First-principles data

Q: What does r²SCAN+SOC give for tetragonal Tl$_2$HSBr (space group P4mm, No. 99)?
A: The formation energy is -0.5 eV atom⁻¹.

Q: What does DFT-HSE06 give for rhombohedral ordered ZnS$_{0.4}$Se$_{0.2}$Te$_{0.4}$ (space group R3m, No. 160)?
A: The mean atomic volume is 24 Å³ per atom.

Task: estimate the WC result for rhombohedral GaAl$_6$P$_2$As$_5$ (space group R3m, No. 160).
Answer: computed E$_g$ (direct) 1.559 eV

Q: What does HSE06+D3 give for monoclinic ordered BCl$_{1.5}$I$_{1.5}$ (space group Pm, No. 6) (P = 3 GPa)?
A: The lattice parameter a is 6.189 angstrom, the b-axis lattice constant is 6.442 angstrom, the cell length c is 6.297 angstrom, the density is 3.822 g/cm^3, the ⟨d$_{NN}$⟩ is 1.864 angstrom and the shortest center-to-vertex distance in the Cl coordination polyhedron is 1.718 angstrom.

Q: What does vdW-DF3-opt2 give for pyrite-type platinic oxide?
A: The mean atomic volume is 10 Å³ per atom.

Q: What does PET-OMAD-S+D3(BJ) (machine-learned potential) give for triclinic ZnInGaSeS$_2$Te (space group P1, No. 1)?
A: The formation energy is -0.6 eV atom⁻¹.

Q: What does DFT-r2SCAN give for BaRh2GaAs (space group I4mm) (+0.5% biaxial strain in the (100) plane)?
A: The DOS near E$_F$ (about ±0.2 eV) is 0.264 states/eV per atom, the strain energy per atom is 0.403 meV/atom and the direction-averaged in-plane stress σ$_{ip}$ (positive for tension) is 0.587 GPa.

Q: What does DD-r²SCANH give for cubic Ba$_2$SrSO$_6$ (space group Fm-3m, No. 225)?
A: The computed bandgap energy is 6.7 eV.

Task: estimate the r²SCAN+D4 result for orthorhombic Ga$_2$B$_3$As$_3$Sb$_2$ (space group Imm2, No. 44).
Answer: formation energy 0.1 eV atom⁻¹

Q: What does DFT-r2SCAN give for cuprite red copper oxide (under uniaxial strain of -3% in the [110] direction)?
A: The computed E$_g$ (direct) is 0.736 eV.
Measurements on unstrained Cu2O (Pn-3m) find a band gap of 2.2 eV (direct).

Task: estimate the HISS result for monoclinic AuPbCl$_3$ (space group Pm, No. 6).
Answer: computed E$_g$ (direct) 4.792 eV

Q: What does MACE-MPA-0 (machine-learned potential) give for tetragonal CaCo$_2$SiSb (space group I4mm, No. 107) ((001) plane strained biaxially by +2.4%, remaining dimensions unchanged) (remark: without LO-TO splitting)?
A: The maximum zone-center phonon frequency (no LO-TO splitting) is 313 cm⁻¹.

Task: estimate the DFT-r2SCAN result for orthorhombic ordered W$_{0.75}$Mo$_{0.25}$C (space group Cmm2, No. 35).
Answer: λ 0.164 and conduction-electron mean free path at room temperature 22.54 nm

Task: estimate the DFT-PBEsol result for monoclinic Ta$_2$WN$_3$ (space group Cm, No. 8) (remark: without LO-TO splitting).
Answer: maximum zone-center phonon frequency (no LO-TO splitting) 586 cm⁻¹

Q: What does DFT-r2SCAN give for tetragonal Co$_2$RuSi$_2$ (space group I4/mmm, No. 139) (biaxially strained by -1% in the (001) plane)?
A: The mean atomic volume is 12 Å³ per atom.

Q: What does WC give for cubic mercury(II) telluride (space group F-43m, No. 216) (biaxially strained by +2.4% in the (001) plane)?
A: The lowest zone-center optical phonon frequency (negative if imaginary) is 115.7 cm⁻¹.